{"formula": "Ga₂Ca₃N₄", "sg": "C2/c", "case": "on the lattice of Ca3Al2N4", "xc": "PBE", "theoretical electronic band gap [eV]": 2.12}
{"formula": "WZrHfC", "sg": "P6̄m2", "xc": "PBE", "volume [Å^3/atom]": 16.5}